First-principles data

ordered Cs0.5Rb0.5Br (space group #123) / r²SCAN+rVV10 / theoretical E_gap: 5.09 eV
ZrTi2Pt4Sb4 (space group #121) / GW (G0W0 from r²SCAN) / theoretical E_gap: 1.19 eV
LaRh2SbAs (space group #129) / r2SCAN meta-GGA / theoretical E_gap: 0.00 eV
La3CrSe6 (space group #58) / r²SCAN+rVV10 / theoretical E_gap: 0.39 eV